With r2SCAN ΔSCF on r2SCAN+rVV10 geometries, we obtain for a surface Si atom (bonded to 3 Si, and to Cl of the adsorbate; 0.3 Å below the adsorbate-free surface's top heavy atom) beside reacted SiMeCl3 (split into CH3Cl2Si (on Si) and Cl (on Si)) on adsorbate-free Si(100) with buckled Si-Si dimers in a p(2×2) arrangement (surface concentration Γ = 0.85 nm⁻²) (remark: its lab check passed, but had no case like this; other products may be lower) a core-level Si 2p3/2 binding energy (from the vacuum level of the adsorbate-free surface, calibrated to one measured line) of 105.11 eV, a core-level Si 2p3/2 binding-energy shift (relative to the substrate's own line) of 0.87 eV, an initial-state part of the Si 2p3/2 shift (relative to the substrate's own line) of 0.66 eV and a final-state (screening) part of the Si 2p3/2 shift (relative to the substrate's own line) of 0.21 eV.
Calculations on a surface Si atom (bonded to 3 O, and to N of the adsorbate; 1.0 Å below the adsorbate-free surface's top heavy atom) beside reacted NH (turned into H2NO (with OH from the slab, on Si)) on α-quartz SiO2(0001) with 9.7 geminal silanols per nm² (coverage 0.70 per nm²) with r2SCAN ΔSCF on r2SCAN+rVV10 geometries (remark: its lab check passed, but had no case like this; other products may be lower) yield a core-level Si 2p3/2 binding energy (from the vacuum level of the adsorbate-free surface, calibrated to one measured line) of 108.35 eV, a core-level Si 2p3/2 binding-energy shift (relative to the substrate's own line) of -0.34 eV, an initial-state part of the Si 2p3/2 shift (relative to the substrate's own line) of -0.39 eV and a final-state (screening) part of the Si 2p3/2 shift (relative to the substrate's own line) of 0.05 eV.